wurtzite Al0.67Sc0.33N with B on 8.33% of the cation sites, (0001) film at +3% biaxial strain, one quasi-random Al28Sc16B4N48 cell by r²SCAN+rVV10 -> density 3.324 g/cm³, effective polar phonon frequency (perpendicular to c) 576 cm-1, effective polar phonon frequency (along c) 407 cm-1
Ta (tantalum) in No. 229, Y(Ta) by r²SCAN + defect scattering theory -> residual resistivity in the dilute limit 4.23 μΩ cm per at.%